Simulation summary

dielectric-dependent PBE0 predicts that a-B2O3/InGaP2 (remark: a learned potential made the glass; this method failed its lab check) has a computed E_g of the dielectric of 10.383 eV. dielectric-dependent PBE0 predicts that a-Dy0.8Be0.2O1.4/4H-SiC (remark: a learned potential made the glass; 4f levels left out) has a computed E_g of the dielectric of 5.744 eV. dielectric-dependent PBE0 gives amorphous B0.6Al0.4O1.5 on GaN (remark: a learned potential made the glass) a computed E_g of the dielectric of 8.820 eV. dielectric-dependent PBE0 gives a-B0.7Nb0.3O1.8/4H-SiC (remark: a learned potential made the glass) a computed E_g of the dielectric of 6.828 eV. dielectric-dependent PBE0 predicts that a-Ti0.8La0.2O1.38N0.35/4H-SiC (remark: a learned potential made the glass) has a computed E_g of the dielectric of 3.558 eV. dielectric-dependent PBE0 predicts that a-Tb0.8Si0.2O0.97N0.42/1L-MoS2 (remark: a learned potential made the glass; this method failed its lab check; 4f levels left out) has a computed E_g of the dielectric of 4.169 eV. dielectric-dependent PBE0 gives amorphous Al0.5Hf0.5O1.27N0.32 on GaN (remark: a learned potential made the glass) a computed E_g of the dielectric of 5.513 eV. dielectric-dependent PBE0 predicts that a-Y2O3/Ga2AsP (remark: a learned potential made the glass; this method failed its lab check) has a computed E_g of the dielectric of 5.464 eV. dielectric-dependent PBE0 predicts that amorphous Zn0.6Ti0.4O1.4 on GaN (remark: a learned potential made the glass) has a computed E_g of the dielectric of 4.797 eV. dielectric-dependent PBE0 gives a-SrO/Si (remark: a learned potential made the glass; this method failed its lab check) a computed E_g of the dielectric of 4.125 eV. dielectric-dependent PBE0 predicts that amorphous Be0.8Ti0.2O1.03N0.11 on GaN (remark: a learned potential made the glass) has a computed E_g of the dielectric of 5.594 eV. dielectric-dependent PBE0 gives a-Sn0.7Al0.3O1.85/InGaAs2 (remark: a learned potential made the glass; this method failed its lab check) a computed E_g of the dielectric of 3.742 eV. dielectric-dependent PBE0 gives amorphous ErScO3 on GaN (remark: a learned potential made the glass; 4f levels left out) a computed E_g of the dielectric of 5.668 eV. dielectric-dependent PBE0 gives a-Ga0.9Hf0.1O1.55/Ge7Sn (remark: a learned potential made the glass; this method failed its lab check) a computed E_g of the dielectric of 4.871 eV. dielectric-dependent PBE0 gives a-Hf2Nb2O9/4H-SiC (remark: a learned potential made the glass) a computed E_g of the dielectric of 5.486 eV. dielectric-dependent PBE0 gives a-Al0.6Ga0.4O0.91N0.39/GaN (remark: a learned potential made the glass) a computed E_g of the dielectric of 4.357 eV. dielectric-dependent PBE0 predicts that amorphous Hf0.5Zr0.5O1.45N0.36 on Si (remark: a learned potential made the glass; this method failed its lab check) has a computed E_g of the dielectric of 4.312 eV. dielectric-dependent PBE0 predicts that a-TiO1.71N0.19/InGaAs2 (remark: a learned potential made the glass; this method failed its lab check) has a computed E_g of the dielectric of 3.911 eV. dielectric-dependent PBE0 gives amorphous Hf0.8Mg0.2O1.8 on 4H-SiC (remark: a learned potential made the glass) a computed E_g of the dielectric of 6.188 eV. dielectric-dependent PBE0 gives amorphous Ta0.6La0.4O2.1 on GaN (remark: a learned potential made the glass) a computed E_g of the dielectric of 5.866 eV. dielectric-dependent PBE0 gives a-Hf0.6Al0.4O1.8/GaSb (remark: a learned potential made the glass; this method failed its lab check) a computed E_g of the dielectric of 6.581 eV. dielectric-dependent PBE0 predicts that amorphous Be0.6Zr0.4O1.4 on GaN (remark: a learned potential made the glass) has a computed E_g of the dielectric of 6.448 eV. dielectric-dependent PBE0 gives a-Pr0.7Be0.3O1.35/InGaAs2 (remark: a learned potential made the glass; this method failed its lab check; 4f levels left out) a computed E_g of the dielectric of 5.475 eV. dielectric-dependent PBE0 predicts that a-Al0.7Si0.3O1.65/GaN (remark: a learned potential made the glass) has a computed E_g of the dielectric of 7.867 eV. dielectric-dependent PBE0 predicts that a-B2O3/GaSb (remark: a learned potential made the glass; this method failed its lab check) has a computed E_g of the dielectric of 10.384 eV. dielectric-dependent PBE0 predicts that a-La0.9Zr0.1O0.94N0.4/GaN (remark: a learned potential made the glass) has a computed E_g of the dielectric of 3.145 eV. dielectric-dependent PBE0 predicts that a-P0.8La0.2O2.3/4H-SiC (remark: a learned potential made the glass) has a computed E_g of the dielectric of 9.031 eV. dielectric-dependent PBE0 gives a-Mg0.6Al0.4O1.2/InGaP2 (remark: a learned potential made the glass; this method failed its lab check) a computed E_g of the dielectric of 6.399 eV. dielectric-dependent PBE0 predicts that a-Al0.6Si0.4O1.24N0.31/4H-SiC (remark: a learned potential made the glass) has a computed E_g of the dielectric of 6.672 eV. dielectric-dependent PBE0 predicts that a-Mg0.8Sc0.2O0.94N0.1/InAs (remark: a learned potential made the glass; this method failed its lab check) has a computed E_g of the dielectric of 4.706 eV. dielectric-dependent PBE0 predicts that a-SiO2/GaAs (remark: a learned potential made the glass; this method failed its lab check) has a computed E_g of the dielectric of 9.830 eV. dielectric-dependent PBE0 predicts that a-Si2Ta2O9/Si (remark: a learned potential made the glass; this method failed its lab check) has a computed E_g of the dielectric of 6.757 eV.